DFT results

We ran r²SCAN on a substitutional vanadium dopant in diamond cubic elemental silicon (remark: this charge state isn't settled; may be far off, from a poor partition) and found that its QTAIM charge of the V atom with the defect in the 0 charge state is 0.90 e.